| compound | case | method | remark | solute energy at the most stable free-surface site on either side of the fracture, relative to interstitial solution in bulk Cu (negative = segregates) [eV] |
|---|---|---|---|---|
| fcc Cu Σ3(111)[1-10] symmetrical tilt grain boundary with O solute | one segregated atom for every 0.66 nm² of boundary | r2SCAN | not checked against measurements | -1.88 |